Relaxed structures from a DFT study of WCl5 adsorbed on fluorinated wurtzite ZnO(10-10), with 11.9 F per nm²

They can include metastable forms and reference structures, such as a clean host or a free molecule. Learned potentials proposed many of the starting structures, and made any amorphous part.

A slab (Cl5F32O48WZn64, net moment 1 μB), relaxed in r2SCAN+rVV10 with the first 72 atoms held:
150
Lattice="12.9027 0 0 0 10.3924 0 0 0 34" pbc="T T F"
F 0.228 5.084 5
F 6.679 5.086 5.002
F 0.231 10.291 5
F 6.679 10.28 5.001
F 3.348 4.795 5.56
F 9.8 4.792 5.567
F 3.35 9.99 5.565
F 9.803 9.985 5.575
Zn 5.143 0.086 6.165
Zn 11.598 0.092 6.163
Zn 5.142 5.278 6.165
Zn 11.596 5.282 6.166
Zn 1.609 5.006 6.352
Zn 8.059 5.004 6.354
Zn 1.609 10.204 6.354
Zn 8.057 10.197 6.355
O 4.894 1.881 6.752
O 11.345 1.885 6.753
O 4.891 7.072 6.755
O 11.343 7.074 6.755
F 1.657 1.815 6.924
F 8.106 1.809 6.923
F 1.655 7.01 6.924
F 8.105 7.008 6.924
Zn 6.365 2.623 7.646
Zn 12.816 2.628 7.646
O 0.067 4.546 7.565
O 6.515 4.541 7.564
Zn 6.362 7.818 7.645
Zn 12.815 7.821 7.645
O 0.065 9.74 7.562
O 6.511 9.736 7.564
Zn 3.394 2.386 7.68
Zn 9.843 2.387 7.68
Zn 3.392 7.582 7.68
Zn 9.842 7.583 7.68
F 2.96 4.326 7.984
F 9.396 4.321 7.989
F 2.952 9.521 7.987
F 9.393 9.515 7.994
Zn 0.012 5.168 9.414
Zn 6.463 5.165 9.413
Zn 0.011 10.362 9.412
Zn 6.462 10.361 9.413
O 0.015 1.943 9.505
O 6.466 1.941 9.506
O 0.015 7.141 9.506
O 6.466 7.138 9.506
O 3.229 1.921 9.574
O 9.68 1.92 9.573
O 3.228 7.118 9.574
O 9.68 7.115 9.574
Zn 3.212 5.186 9.766
Zn 9.664 5.185 9.766
Zn 3.213 10.382 9.767
Zn 9.664 10.382 9.767
Zn 1.595 2.583 10.441
Zn 4.875 2.57 10.447
Zn 8.046 2.583 10.441
Zn 11.327 2.569 10.447
Zn 1.595 7.781 10.441
Zn 4.876 7.765 10.447
Zn 8.047 7.78 10.441
Zn 11.326 7.766 10.447
O 1.552 4.545 10.519
O 4.884 4.542 10.481
O 8.002 4.544 10.52
O 11.336 4.541 10.481
O 1.551 9.742 10.519
O 4.884 9.737 10.481
O 8.002 9.741 10.52
O 11.336 9.738 10.481
O 1.527 1.952 12.298
O 7.999 1.953 12.308
O 11.321 1.967 12.344
Zn 4.87 5.17 12.348
Zn 11.392 5.194 12.32
Zn 8.023 5.258 12.325
O 1.613 7.147 12.335
O 8.004 7.213 12.322
O 11.345 7.158 12.318
Zn 4.89 10.363 12.338
Zn 11.321 10.386 12.341
O 4.881 1.945 12.353
Zn 1.615 5.179 12.404
O 4.91 7.141 12.358
Zn 1.562 10.374 12.378
Zn 8.003 10.385 12.387
Zn 9.653 2.644 13.028
Zn 3.189 2.524 13.091
O 9.685 4.586 13.147
Zn 9.684 7.814 13.062
O 3.236 9.714 13.148
O 6.474 4.48 13.217
Zn 3.261 7.745 13.224
O 9.661 9.753 13.232
O 0.017 4.535 13.309
O 3.267 4.463 13.285
O 12.876 9.746 13.294
Zn 6.464 2.525 13.42
Zn 0.007 2.568 13.428
Zn 0.029 7.777 13.381
Zn 6.439 7.878 13.441
O 6.431 9.876 13.463
F 2.79 1.542 14.789
F 9.368 1.769 14.808
Zn 6.646 5.241 14.946
F 9.752 7.065 14.898
Zn 9.95 5.079 14.997
F 2.696 6.723 14.96
F 4.63 8.384 14.99
Zn 3.421 10.059 15.061
Zn 9.824 10.212 15.126
Zn 12.799 0.033 15.151
Zn 3.389 4.803 15.211
Zn 12.772 5.223 15.162
O 6.93 7.12 15.153
O 12.823 7.141 15.211
Zn 6.328 0.171 15.302
O 0.023 1.946 15.278
O 6.505 2.104 15.37
F 1.64 9.382 15.529
F 8.256 4.412 15.745
F 1.553 4.45 15.849
F 8.042 9.709 15.925
O 11.299 4.502 16.074
O 5.077 5.087 16.065
O 11.319 9.729 16.07
Zn 8.213 2.475 16.439
Zn 1.496 7.564 16.38
Zn 1.586 2.409 16.487
Zn 5.31 7.039 16.477
Zn 8.179 7.641 16.53
O 4.661 0.119 16.551
Zn 11.597 2.719 16.648
F 3.488 3.088 16.568
Zn 11.545 7.905 16.59
Zn 5.428 3.239 16.765
F 9.883 2.052 17.261
F 9.827 7.535 17.416
Cl 3.527 7.841 17.728
F 0.222 2.864 17.807
F 7.036 3.174 17.793
F 6.754 7.181 17.766
F 0.203 7.69 17.778
Cl 2.026 0.537 17.965
W 4.372 0.047 18.361
Cl 6.615 10.031 18.7
Cl 4.647 2.178 19.113
Cl 3.776 9.576 20.371

A slab (Cl5F32O48WZn64, net moment 1 μB), relaxed in r2SCAN+rVV10 with the first 72 atoms held:
150
Lattice="12.9027 0 0 0 10.3924 0 0 0 34" pbc="T T F"
F 0.228 5.084 5
F 6.679 5.086 5.002
F 0.231 10.291 5
F 6.679 10.28 5.001
F 3.348 4.795 5.56
F 9.8 4.792 5.567
F 3.35 9.99 5.565
F 9.803 9.985 5.575
Zn 5.143 0.086 6.165
Zn 11.598 0.092 6.163
Zn 5.142 5.278 6.165
Zn 11.596 5.282 6.166
Zn 1.609 5.006 6.352
Zn 8.059 5.004 6.354
Zn 1.609 10.204 6.354
Zn 8.057 10.197 6.355
O 4.894 1.881 6.752
O 11.345 1.885 6.753
O 4.891 7.072 6.755
O 11.343 7.074 6.755
F 1.657 1.815 6.924
F 8.106 1.809 6.923
F 1.655 7.01 6.924
F 8.105 7.008 6.924
Zn 6.365 2.623 7.646
Zn 12.816 2.628 7.646
O 0.067 4.546 7.565
O 6.515 4.541 7.564
Zn 6.362 7.818 7.645
Zn 12.815 7.821 7.645
O 0.065 9.74 7.562
O 6.511 9.736 7.564
Zn 3.394 2.386 7.68
Zn 9.843 2.387 7.68
Zn 3.392 7.582 7.68
Zn 9.842 7.583 7.68
F 2.96 4.326 7.984
F 9.396 4.321 7.989
F 2.952 9.521 7.987
F 9.393 9.515 7.994
Zn 0.012 5.168 9.414
Zn 6.463 5.165 9.413
Zn 0.011 10.362 9.412
Zn 6.462 10.361 9.413
O 0.015 1.943 9.505
O 6.466 1.941 9.506
O 0.015 7.141 9.506
O 6.466 7.138 9.506
O 3.229 1.921 9.574
O 9.68 1.92 9.573
O 3.228 7.118 9.574
O 9.68 7.115 9.574
Zn 3.212 5.186 9.766
Zn 9.664 5.185 9.766
Zn 3.213 10.382 9.767
Zn 9.664 10.382 9.767
Zn 1.595 2.583 10.441
Zn 4.875 2.57 10.447
Zn 8.046 2.583 10.441
Zn 11.327 2.569 10.447
Zn 1.595 7.781 10.441
Zn 4.876 7.765 10.447
Zn 8.047 7.78 10.441
Zn 11.326 7.766 10.447
O 1.552 4.545 10.519
O 4.884 4.542 10.481
O 8.002 4.544 10.52
O 11.336 4.541 10.481
O 1.551 9.742 10.519
O 4.884 9.737 10.481
O 8.002 9.741 10.52
O 11.336 9.738 10.481
O 4.893 1.938 12.314
O 7.983 1.946 12.324
O 11.327 1.938 12.318
O 1.594 1.961 12.328
Zn 4.918 5.181 12.325
Zn 11.354 5.177 12.336
O 11.33 7.149 12.342
O 1.525 7.162 12.297
O 4.931 7.164 12.342
O 7.974 7.18 12.332
Zn 4.931 10.38 12.348
Zn 11.371 10.364 12.337
Zn 1.537 5.197 12.363
Zn 8.034 5.204 12.364
Zn 1.608 10.386 12.382
Zn 7.982 10.376 12.411
Zn 3.216 7.72 13.011
Zn 3.233 2.6 13.136
Zn 9.651 2.562 13.07
O 3.22 4.604 13.126
Zn 9.658 7.808 13.055
O 9.693 4.513 13.179
O 3.288 9.669 13.217
O 9.693 9.746 13.181
O 6.468 4.528 13.312
O 12.898 4.507 13.315
O 0.033 9.737 13.315
Zn 12.899 2.536 13.385
Zn 0.006 7.766 13.429
Zn 6.428 2.537 13.469
Zn 6.45 7.841 13.463
O 6.412 9.826 13.513
F 4.275 2.897 14.806
F 2.964 6.938 14.805
F 9.435 6.885 14.811
F 2.383 1.348 14.929
F 9.585 1.754 14.892
Zn 3.501 4.952 15.012
Zn 9.939 4.952 15.056
Zn 6.533 5.336 15.053
Zn 3.313 10.04 15.075
Zn 9.958 10.182 15.075
Zn 12.853 0.012 15.175
O 12.758 1.941 15.235
Zn 12.826 5.135 15.174
O 0.043 7.048 15.233
O 6.699 1.985 15.344
O 6.481 7.259 15.316
Zn 6.519 0.06 15.416
F 8.247 9.392 15.639
F 1.741 4.33 15.807
F 8.182 4.431 15.759
F 1.625 9.343 15.782
O 11.347 4.492 16.131
O 11.399 9.621 16.063
O 4.985 4.991 16.19
Zn 1.467 2.385 16.377
Zn 1.596 7.409 16.446
Zn 8.136 7.496 16.438
Zn 5.389 3.081 16.512
O 4.621 10.016 16.461
Zn 8.134 2.47 16.619
Zn 11.514 2.662 16.649
Zn 11.626 7.818 16.636
Zn 5.234 6.747 17.032
F 3.301 7.072 17.258
F 9.858 7.39 17.274
F 9.82 2.157 17.412
Cl 3.542 2.238 17.689
F 0.206 2.487 17.803
F 6.807 3.248 17.801
F 7.041 6.593 17.756
F 0.235 7.527 17.817
Cl 6.988 0.209 17.905
W 4.52 10.273 18.29
Cl 2.331 9.809 18.663
Cl 5.167 8.245 19.142
Cl 4.926 0.963 20.235

A slab (Cl5F32O48WZn64, net moment 1 μB), relaxed in r2SCAN+rVV10 with the first 72 atoms held:
150
Lattice="12.9027 0 0 0 10.3924 0 0 0 34" pbc="T T F"
F 0.228 5.084 5
F 6.679 5.086 5.002
F 0.231 10.291 5
F 6.679 10.28 5.001
F 3.348 4.795 5.56
F 9.8 4.792 5.567
F 3.35 9.99 5.565
F 9.803 9.985 5.575
Zn 5.143 0.086 6.165
Zn 11.598 0.092 6.163
Zn 5.142 5.278 6.165
Zn 11.596 5.282 6.166
Zn 1.609 5.006 6.352
Zn 8.059 5.004 6.354
Zn 1.609 10.204 6.354
Zn 8.057 10.197 6.355
O 4.894 1.881 6.752
O 11.345 1.885 6.753
O 4.891 7.072 6.755
O 11.343 7.074 6.755
F 1.657 1.815 6.924
F 8.106 1.809 6.923
F 1.655 7.01 6.924
F 8.105 7.008 6.924
Zn 6.365 2.623 7.646
Zn 12.816 2.628 7.646
O 0.067 4.546 7.565
O 6.515 4.541 7.564
Zn 6.362 7.818 7.645
Zn 12.815 7.821 7.645
O 0.065 9.74 7.562
O 6.511 9.736 7.564
Zn 3.394 2.386 7.68
Zn 9.843 2.387 7.68
Zn 3.392 7.582 7.68
Zn 9.842 7.583 7.68
F 2.96 4.326 7.984
F 9.396 4.321 7.989
F 2.952 9.521 7.987
F 9.393 9.515 7.994
Zn 0.012 5.168 9.414
Zn 6.463 5.165 9.413
Zn 0.011 10.362 9.412
Zn 6.462 10.361 9.413
O 0.015 1.943 9.505
O 6.466 1.941 9.506
O 0.015 7.141 9.506
O 6.466 7.138 9.506
O 3.229 1.921 9.574
O 9.68 1.92 9.573
O 3.228 7.118 9.574
O 9.68 7.115 9.574
Zn 3.212 5.186 9.766
Zn 9.664 5.185 9.766
Zn 3.213 10.382 9.767
Zn 9.664 10.382 9.767
Zn 1.595 2.583 10.441
Zn 4.875 2.57 10.447
Zn 8.046 2.583 10.441
Zn 11.327 2.569 10.447
Zn 1.595 7.781 10.441
Zn 4.876 7.765 10.447
Zn 8.047 7.78 10.441
Zn 11.326 7.766 10.447
O 1.552 4.545 10.519
O 4.884 4.542 10.481
O 8.002 4.544 10.52
O 11.336 4.541 10.481
O 1.551 9.742 10.519
O 4.884 9.737 10.481
O 8.002 9.741 10.52
O 11.336 9.738 10.481
Zn 11.308 0.003 12.336
Zn 1.582 0.071 12.327
O 4.883 1.942 12.311
O 1.554 2.024 12.323
O 8.059 1.966 12.339
Zn 4.878 5.2 12.335
Zn 11.346 5.164 12.334
O 1.567 7.143 12.299
O 7.988 7.137 12.314
O 11.336 7.138 12.339
Zn 4.928 10.367 12.338
O 11.326 1.969 12.364
Zn 1.565 5.181 12.373
Zn 8.016 5.163 12.385
O 4.882 7.171 12.357
Zn 8.056 10.386 12.397
Zn 3.213 7.837 13.048
Zn 3.24 2.623 13.061
Zn 9.646 7.713 13.094
O 3.217 4.563 13.229
O 9.705 4.565 13.188
O 0.015 9.724 13.213
O 3.217 9.777 13.185
Zn 9.681 2.578 13.27
O 6.418 4.537 13.289
Zn 0.019 7.773 13.336
O 6.474 9.714 13.309
O 9.716 9.659 13.257
Zn 6.461 2.564 13.384
Zn 12.881 2.634 13.437
O 12.895 4.634 13.436
Zn 6.476 7.746 13.467
F 2.896 6.976 14.828
F 8.98 1.458 14.942
F 3.234 1.861 14.894
F 9.399 6.861 14.897
F 10.888 3.053 15.049
Zn 3.449 10.274 15.047
Zn 0.119 10.362 14.999
Zn 9.885 4.902 15.107
Zn 3.404 5.048 15.112
O 0.378 1.864 15.162
O 6.265 1.905 15.204
Zn 6.368 5.181 15.164
Zn 0.021 5.457 15.18
Zn 9.791 10.037 15.166
Zn 6.331 10.373 15.17
O 6.516 7.091 15.314
O 0.079 7.4 15.275
F 8.117 4.072 15.382
F 8.032 9.516 15.824
F 1.634 4.532 15.927
F 1.758 9.683 15.91
O 4.841 9.629 16.032
O 4.864 4.518 16.076
O 11.427 10.208 16.099
Zn 7.795 2.351 16.392
Zn 11.643 1.827 16.493
Zn 1.619 2.484 16.495
Zn 1.694 7.723 16.489
Zn 4.967 2.678 16.58
Zn 8.04 7.553 16.615
Zn 5.135 7.863 16.655
Zn 11.712 8.262 16.691
Cl 11.341 5.299 16.847
F 9.859 8.123 17.105
F 3.372 7.301 17.28
F 3.249 2.301 17.4
F 0.114 2.353 17.723
F 6.48 2.425 17.792
F 0.328 8.062 17.829
Cl 9.646 2.333 17.869
Cl 8.056 5.361 17.869
F 6.627 8.019 17.857
W 9.583 4.386 19.466
Cl 11.644 3.651 20.07
Cl 10.046 6.502 20.139
O 8.541 3.791 20.621

A slab (F32O48Zn64), relaxed in r2SCAN+rVV10 with the first 72 atoms held:
144
Lattice="12.9027 0 0 0 10.3924 0 0 0 30" pbc="T T F"
F 0.228 5.084 5
F 6.679 5.086 5.002
F 0.231 10.291 5
F 6.679 10.28 5.001
F 3.348 4.795 5.56
F 9.8 4.792 5.567
F 3.35 9.99 5.565
F 9.803 9.985 5.575
Zn 5.143 0.086 6.165
Zn 11.598 0.092 6.163
Zn 5.142 5.278 6.165
Zn 11.596 5.282 6.166
Zn 1.609 5.006 6.352
Zn 8.059 5.004 6.354
Zn 1.609 10.204 6.354
Zn 8.057 10.197 6.355
O 4.894 1.881 6.752
O 11.345 1.885 6.753
O 4.891 7.072 6.755
O 11.343 7.074 6.755
F 1.657 1.815 6.924
F 8.106 1.809 6.923
F 1.655 7.01 6.924
F 8.105 7.008 6.924
Zn 6.365 2.623 7.646
Zn 12.816 2.628 7.646
O 0.067 4.546 7.565
O 6.515 4.541 7.564
Zn 6.362 7.818 7.645
Zn 12.815 7.821 7.645
O 0.065 9.74 7.562
O 6.511 9.736 7.564
Zn 3.394 2.386 7.68
Zn 9.843 2.387 7.68
Zn 3.392 7.582 7.68
Zn 9.842 7.583 7.68
F 2.96 4.326 7.984
F 9.396 4.321 7.989
F 2.952 9.521 7.987
F 9.393 9.515 7.994
Zn 0.012 5.168 9.414
Zn 6.463 5.165 9.413
Zn 0.011 10.362 9.412
Zn 6.462 10.361 9.413
O 0.015 1.943 9.505
O 6.466 1.941 9.506
O 0.015 7.141 9.506
O 6.466 7.138 9.506
O 3.229 1.921 9.574
O 9.68 1.92 9.573
O 3.228 7.118 9.574
O 9.68 7.115 9.574
Zn 3.212 5.186 9.766
Zn 9.664 5.185 9.766
Zn 3.213 10.382 9.767
Zn 9.664 10.382 9.767
Zn 1.595 2.583 10.441
Zn 4.875 2.57 10.447
Zn 8.046 2.583 10.441
Zn 11.327 2.569 10.447
Zn 1.595 7.781 10.441
Zn 4.876 7.765 10.447
Zn 8.047 7.78 10.441
Zn 11.326 7.766 10.447
O 1.552 4.545 10.519
O 4.884 4.542 10.481
O 8.002 4.544 10.52
O 11.336 4.541 10.481
O 1.551 9.742 10.519
O 4.884 9.737 10.481
O 8.002 9.741 10.52
O 11.336 9.738 10.481
O 4.868 1.929 12.341
O 8.034 1.929 12.29
O 1.541 1.962 12.295
O 11.326 1.96 12.329
Zn 11.337 5.174 12.337
O 11.317 7.138 12.295
O 8.034 7.174 12.302
Zn 11.337 10.383 12.34
Zn 1.598 5.202 12.391
Zn 4.87 5.182 12.356
Zn 8.009 5.223 12.362
O 4.882 7.149 12.359
O 1.631 7.173 12.357
Zn 4.882 10.337 12.356
Zn 1.572 10.388 12.378
Zn 8.018 10.36 12.383
Zn 3.2 2.576 13.071
Zn 9.663 2.628 13.052
Zn 9.677 7.795 13.093
O 9.664 4.569 13.23
O 9.685 9.74 13.229
O 3.212 9.764 13.238
O 0.004 4.546 13.294
O 3.243 4.519 13.303
O 6.449 4.487 13.262
Zn 3.267 7.79 13.275
Zn 12.893 7.775 13.308
O 12.899 9.746 13.321
Zn 6.48 2.519 13.353
Zn 0.002 2.576 13.39
Zn 6.471 7.768 13.428
O 6.451 9.759 13.383
F 2.764 1.772 14.837
F 9.538 1.823 14.853
F 9.773 7.037 14.928
F 4.505 8.256 15.016
Zn 6.49 5.006 15.115
Zn 9.85 5.022 15.114
Zn 12.707 5.196 15.138
F 2.523 6.818 15.101
O 6.979 6.945 15.107
O 12.625 7.128 15.122
Zn 3.493 10.199 15.118
Zn 9.851 10.263 15.103
Zn 6.342 0.098 15.195
Zn 12.779 0.053 15.16
O 12.879 1.964 15.234
O 6.634 2.096 15.231
Zn 3.349 4.904 15.218
F 1.544 4.448 15.852
F 1.679 9.592 15.85
F 8.1 9.711 15.878
F 8.187 4.437 16.003
O 11.29 4.461 16.117
O 4.901 5.24 16.148
O 11.312 9.736 16.094
Zn 1.218 7.699 16.211
O 4.827 0.255 16.314
Zn 5.338 7.083 16.348
Zn 1.544 2.472 16.403
Zn 8.07 2.453 16.523
Zn 8.099 7.713 16.459
Zn 11.37 7.88 16.544
Zn 11.534 2.649 16.652
Zn 5.104 2.09 16.761
F 3.349 2.861 17.062
F 9.768 2.147 17.331
F 9.693 7.511 17.436
F 6.488 7.91 17.599
F 0.112 7.688 17.717
F 0.212 2.425 17.792
F 6.621 2.572 17.832

A slab (F32O48Zn64), relaxed in r2SCAN+rVV10 with the first 72 atoms held:
144
Lattice="12.9027 0 0 0 10.3924 0 0 0 30" pbc="T T F"
F 0.228 5.084 5
F 6.679 5.086 5.002
F 0.231 10.291 5
F 6.679 10.28 5.001
F 3.348 4.795 5.56
F 9.8 4.792 5.567
F 3.35 9.99 5.565
F 9.803 9.985 5.575
Zn 5.143 0.086 6.165
Zn 11.598 0.092 6.163
Zn 5.142 5.278 6.165
Zn 11.596 5.282 6.166
Zn 1.609 5.006 6.352
Zn 8.059 5.004 6.354
Zn 1.609 10.204 6.354
Zn 8.057 10.197 6.355
O 4.894 1.881 6.752
O 11.345 1.885 6.753
O 4.891 7.072 6.755
O 11.343 7.074 6.755
F 1.657 1.815 6.924
F 8.106 1.809 6.923
F 1.655 7.01 6.924
F 8.105 7.008 6.924
Zn 6.365 2.623 7.646
Zn 12.816 2.628 7.646
O 0.067 4.546 7.565
O 6.515 4.541 7.564
Zn 6.362 7.818 7.645
Zn 12.815 7.821 7.645
O 0.065 9.74 7.562
O 6.511 9.736 7.564
Zn 3.394 2.386 7.68
Zn 9.843 2.387 7.68
Zn 3.392 7.582 7.68
Zn 9.842 7.583 7.68
F 2.96 4.326 7.984
F 9.396 4.321 7.989
F 2.952 9.521 7.987
F 9.393 9.515 7.994
Zn 0.012 5.168 9.414
Zn 6.463 5.165 9.413
Zn 0.011 10.362 9.412
Zn 6.462 10.361 9.413
O 0.015 1.943 9.505
O 6.466 1.941 9.506
O 0.015 7.141 9.506
O 6.466 7.138 9.506
O 3.229 1.921 9.574
O 9.68 1.92 9.573
O 3.228 7.118 9.574
O 9.68 7.115 9.574
Zn 3.212 5.186 9.766
Zn 9.664 5.185 9.766
Zn 3.213 10.382 9.767
Zn 9.664 10.382 9.767
Zn 1.595 2.583 10.441
Zn 4.875 2.57 10.447
Zn 8.046 2.583 10.441
Zn 11.327 2.569 10.447
Zn 1.595 7.781 10.441
Zn 4.876 7.765 10.447
Zn 8.047 7.78 10.441
Zn 11.326 7.766 10.447
O 1.552 4.545 10.519
O 4.884 4.542 10.481
O 8.002 4.544 10.52
O 11.336 4.541 10.481
O 1.551 9.742 10.519
O 4.884 9.737 10.481
O 8.002 9.741 10.52
O 11.336 9.738 10.481
O 1.55 1.961 12.309
O 4.893 1.954 12.343
O 8.001 1.961 12.309
O 11.344 1.953 12.343
Zn 4.904 5.174 12.348
Zn 11.355 5.175 12.348
O 4.893 7.149 12.344
O 1.55 7.157 12.309
O 8.002 7.158 12.309
O 11.344 7.15 12.343
Zn 4.904 10.371 12.348
Zn 11.355 10.37 12.348
Zn 1.569 5.194 12.376
Zn 8.02 5.194 12.376
Zn 1.569 10.39 12.376
Zn 8.02 10.39 12.376
Zn 9.667 2.6 13.049
Zn 3.216 7.796 13.05
Zn 3.216 2.6 13.051
Zn 9.667 7.797 13.051
O 3.235 4.538 13.211
O 9.686 4.538 13.21
O 3.235 9.734 13.21
O 9.686 9.734 13.211
O 0.009 4.55 13.335
O 6.46 4.549 13.336
O 0.009 9.745 13.335
O 6.46 9.745 13.336
Zn 0.016 2.579 13.423
Zn 6.467 2.579 13.424
Zn 0.016 7.774 13.423
Zn 6.467 7.775 13.424
F 2.958 1.742 14.83
F 9.411 1.744 14.83
F 2.958 6.939 14.83
F 9.412 6.938 14.831
Zn 3.395 4.994 15.107
Zn 9.846 4.993 15.105
Zn 3.396 10.189 15.106
Zn 9.848 10.191 15.107
Zn 6.36 0.039 15.191
Zn 12.812 0.038 15.19
Zn 6.36 5.235 15.191
Zn 12.811 5.234 15.191
O 0.067 1.956 15.27
O 6.518 1.956 15.271
O 0.068 7.152 15.271
O 6.521 7.152 15.271
F 1.662 4.423 15.881
F 8.114 4.422 15.881
F 1.663 9.619 15.881
F 8.115 9.621 15.882
O 4.878 4.492 16.064
O 11.328 4.489 16.062
O 4.878 9.686 16.063
O 11.33 9.688 16.064
Zn 1.61 2.425 16.472
Zn 8.062 2.425 16.473
Zn 1.613 7.622 16.472
Zn 8.065 7.623 16.472
Zn 5.14 2.702 16.66
Zn 11.591 2.7 16.659
Zn 5.142 7.898 16.661
Zn 11.594 7.899 16.661
F 3.348 2.211 17.259
F 9.8 2.207 17.259
F 3.351 7.404 17.258
F 9.802 7.408 17.259
F 0.228 2.529 17.822
F 6.68 2.534 17.823
F 0.232 7.728 17.823
F 6.683 7.73 17.823
